Relaxed structures from a DFT study of the reaction O-H* + Cu(hfac)(vtms) → O-Cu(vtms)* + Hhfac (first ligand exchange; vtms = vinyltrimethylsilane) on hydroxylated α-Al2O3(0001), with 15.3 bridging OH per nm²

They can include metastable forms, forms that only their symmetry keeps from distorting, and reference structures, such as a clean host or a free molecule. Many lattices were held, and may come from another functional. Learned potentials proposed many of the starting structures, and made any amorphous part.

A slab (49 Al, 5 C, 1 Cu, 32 H, 84 O and 1 Si atoms), relaxed in r2SCAN+rVV10 with the first 35 atoms held:
172
Lattice="12.5758 0 0 -6.2879 10.891 0 0 0 25" pbc="T T F"
Al 0.001 0 6
Al 8.085 1.556 6
Al 3.594 3.112 6
Al -0.897 4.668 6
Al 7.187 6.224 6
Al 2.696 7.78 6
Al -1.796 9.335 6
O 11.002 0.59 6.137
O 1.299 1.069 6.137
O 3.871 1.453 6.137
O 6.511 2.146 6.137
O 9.383 2.625 6.137
O -0.621 3.009 6.137
O 2.019 3.702 6.137
O 4.892 4.181 6.137
O 7.464 4.565 6.137
O -2.472 5.258 6.137
O 0.401 5.737 6.137
O 2.972 6.121 6.137
O 5.612 6.814 6.137
O -4.091 7.293 6.137
O -1.519 7.677 6.137
O 1.121 8.369 6.137
O 3.994 8.848 6.137
O 6.565 9.233 6.137
O -3.37 9.925 6.137
O -0.498 10.404 6.137
O 2.074 10.789 6.137
Al 5.391 1.038 7.002
Al 0.899 2.594 7.002
Al 8.984 4.149 7.002
Al 4.492 5.705 7.002
Al 0.001 7.261 7.002
Al -4.491 8.817 7.002
Al 3.594 10.373 7.002
Al 2.695 0.518 7.279
Al 10.78 2.074 7.279
Al 6.289 3.63 7.277
Al 1.797 5.189 7.279
Al -2.694 6.743 7.277
Al 5.389 8.299 7.279
Al 0.9 9.853 7.279
O 4.275 0.067 8.28
O 6.787 0.558 8.276
O 9.6 0.932 8.278
O -0.214 1.622 8.279
O 2.296 2.118 8.283
O 5.108 2.489 8.279
O 7.869 3.177 8.279
O 10.38 3.669 8.276
O 0.618 4.041 8.278
O 3.378 4.731 8.279
O 5.889 5.224 8.279
O 8.699 5.598 8.276
O -1.117 6.29 8.271
O 1.4 6.782 8.275
O 4.21 7.155 8.276
O 6.971 7.845 8.279
O -3.095 8.338 8.275
O -0.285 8.711 8.274
O 2.481 9.402 8.277
O 4.992 9.894 8.276
O -4.773 10.267 8.277
Al 0.001 -0.001 9.149
Al 8.087 1.552 9.15
Al 3.597 3.112 9.148
Al -0.899 4.668 9.141
Al 7.189 6.222 9.149
Al -1.796 9.331 9.15
Al 2.699 7.781 9.161
Al 5.388 1.033 9.605
Al 0.898 2.597 9.611
Al 8.979 4.147 9.606
Al 4.491 5.707 9.601
Al -0.002 7.264 9.602
Al -4.494 8.814 9.606
Al 3.591 10.368 9.609
O 0.198 5.624 10.437
O 1.307 8.26 10.448
O 8.36 0.122 10.459
O 11.187 0.476 10.466
O 1.113 0.963 10.462
O 3.864 1.676 10.454
O 6.695 2.031 10.46
O 9.194 2.518 10.464
O -0.622 3.226 10.461
O 2.201 3.604 10.492
O 4.697 4.076 10.474
O 7.459 4.787 10.461
O -2.292 5.139 10.461
O 2.983 6.338 10.453
O 5.797 6.7 10.464
O 8.3 7.184 10.462
O -1.522 7.898 10.454
O 3.801 8.742 10.465
O 6.564 9.457 10.458
O -3.186 9.807 10.464
O -0.686 10.295 10.46
Al 2.697 0.505 11.379
Al 10.778 2.067 11.384
Al 6.293 3.622 11.376
Al 1.77 5.227 11.374
Al -2.684 6.735 11.383
Al 5.382 8.299 11.374
Al 0.903 9.847 11.377
Al 12.556 0.02 11.717
Al 8.062 1.571 11.719
Al 3.565 3.107 11.713
Al -0.921 4.67 11.701
Al 7.168 6.247 11.714
Al -1.812 9.347 11.72
Al 2.632 7.763 11.751
O -0.266 8.872 12.544
O 6.934 0.441 12.6
H 4.83 0.586 12.641
O 9.603 1.095 12.563
O -0.423 1.538 12.627
O 2.448 1.986 12.599
O 5.116 2.647 12.552
O 7.655 3.097 12.623
O -2.044 3.547 12.604
H 8.411 3.712 12.648
O 0.62 4.215 12.593
O 6.026 5.113 12.596
H 4.106 5.162 12.567
O 8.706 5.764 12.565
O -1.3 6.196 12.613
O 1.576 6.604 12.597
H -0.513 6.777 12.623
O 4.224 7.343 12.579
O 6.765 7.766 12.619
O -2.929 8.209 12.61
H 7.52 8.382 12.638
O 2.265 9.317 12.627
O 5.151 9.777 12.614
H 3.027 9.923 12.637
O -4.766 10.428 12.563
O -2.22 10.87 12.619
H 0.327 2.158 12.663
O 3.266 4.66 12.676
H 7.32 0.139 13.427
H 2.839 1.696 13.428
H -1.629 3.261 13.423
H 0.646 4.723 13.413
H 6.403 4.831 13.434
H -2.512 7.917 13.427
H 5.586 9.485 13.421
H 9.776 1.35 13.47
H 5.306 2.859 13.466
H 8.867 6.04 13.468
H 4.381 7.712 13.45
H -0.045 9.028 13.462
H -4.594 10.692 13.467
Cu 2.545 5.93 14.063
H 2.025 2.867 14.906
H 3.723 2.661 15.359
H 2.871 7.95 15.487
C 2.43 6.972 15.682
C 2.71 2.788 15.756
H 4.302 5.952 15.835
C 3.217 5.824 15.901
H 1.393 7.009 16.012
H 2.456 1.887 16.325
H 0.159 4.726 16.367
Si 2.58 4.325 16.814
C 0.781 4.587 17.257
H 0.392 3.717 17.795
H 0.644 5.462 17.899
H 4.653 3.927 18.123
C 3.601 4.103 18.369
H 3.253 3.248 18.957
H 3.554 4.992 19.004
